DFT results

Compound & Space group & Theory & Lightness (L*) & a* value & b* & Chroma in the CIE L*a*b* colour space \\
\hline
HfNi5P4 & Immm & r2SCAN & 76 & -2 & 4 & 5 \\
LiLaMg₂Ge₂ & P3̄m1 & r2SCAN & 75 & -1 & 2 & 2 \\
Ba₂Pt₆InAs & R3̄m & r2SCAN & 75 & 1 & -3 & 3 \\
ScCo2RhB & P4/mmm & r2SCAN & 78 & 2 & 3 & 4 \\
CaBi₅ & Cmmm & r2SCAN+rVV10 & 89 & -1 & 1 & 2 \\
LaMg₉Zn₂ & I4₁/amd & r2SCAN & 89 & -1 & 4 & 4 \\
TaNi₂Te₂Se & P2₁/m & r2SCAN+rVV10 & 70 & 2 & -2 & 3 \\
V4SiC2S & P-6m2 & r2SCAN & 78 & -2 & 10 & 10 \\
NiAu₂ & I4/mmm & r2SCAN & 84 & 1 & 6 & 7 \\
NiRh2Al3 & P4/mmm & r2SCAN & 73 & 1 & 4 & 4 \\
YZn₁₁Si & C2/m & r2SCAN & 87 & -1 & -1 & 1 \\
Y₂ScHf₃N₆ & C2/m & r2SCAN & 86 & -3 & 96 & 96 \\